Calculated properties

* Ce₂RhN₃ (Immm, No. 71): r2SCAN meta-GGA permittivity at 633 nm (ε1) -0.52, permittivity at 633 nm (ε2) 16
* MgCoGa₃ (Pnma, No. 62): r2SCAN meta-GGA permittivity at 633 nm (ε1) 2.2, permittivity at 633 nm (ε2) 21
* NiIrBi6 (C2/m): r²SCAN+rVV10 states at the Fermi level 0.45 per eV per atom
* Pt3Te2 (C2/c): r2SCAN meta-GGA states at the Fermi level per eV per atom of its element (Pt 5d) 0.35, states at the Fermi level per eV per atom of its element (Te 5s) 0.044, states at the Fermi level per eV per atom of its element (Te 5p) 0.33
* Ti₄SnTe₈ (R3̄m, No. 166): r²SCAN+rVV10 net spin moment (with spin-orbit coupling) 2.21 μB per formula unit
* TlTiWO₅F (Ima2, No. 46): r2SCAN meta-GGA density 6.52 g/cm³
* Mg₃RuIr₂Sn₃ (P6̄2m, No. 189): r2SCAN meta-GGA elastic constant (C11) 223 GPa, elastic constant (C12) 126 GPa, elastic constant (C13) 78.4 GPa, elastic constant (C33) 162 GPa, elastic constant (C44) 56.1 GPa
* Bi₂O₂(SeO₄) (Ccce, No. 68): r2SCAN meta-GGA field gradient Vzz (Bi) 9.89 ×10²¹ V/m², field gradient's asymmetry (Bi) 0.70, quadrupole coupling size (Bi) 101 MHz, highest NQR line (Bi) 16.1 MHz, field gradient Vzz (Se) -2.18 ×10²¹ V/m², field gradient's asymmetry (Se) 0.05
* Sc2HfIr5B2 (P4/mbm): r2SCAN meta-GGA mean Bader charge (Sc) 1.72 e, mean Bader charge (Hf) 1.76 e, mean Bader charge (Ir) -1.06 e, mean Bader charge (B) 0.06 e
* AuF₄ (Fdd2, No. 43): r2SCAN meta-GGA magnetic moment 0.00 μB per atom
* CsFe₂P₅O₁₆ (Pc, No. 7): r²SCAN+U shifted to the HSE06 gap refractive index at 589 nm (at 23° from a) 1.66, refractive index at 589 nm (at 45° from c) 1.66, refractive index at 589 nm (along b) 1.68
* La₂CoGaSb (P4/mmm, No. 123), recoil-free γ-ray resonance absorption by antimony-121: r²SCAN+rVV10 isomer shift against InSb (Sb) 0.84 mm/s, quadrupole coupling (Sb) 2.17 mm/s, field gradient Vzz (Sb) -4.95 ×10²¹ V/m², field gradient's asymmetry (Sb) 0.00
* CdPtBr₅ (C2/c, No. 15): r²SCAN+rVV10 volume 27.9 Å³ per atom
* Hf₂CoNi (Amm2, No. 38): r2SCAN meta-GGA sizes of spin moments (with spin-orbit coupling, Co) 0.75 μB
* BaAgIn₂Ge (Imm2, No. 44): r2SCAN meta-GGA volume 26.3 Å³ per atom
* GdMgZn₂ (Fm3̄m, No. 225): r2SCAN meta-GGA theoretical band gap 0.00 eV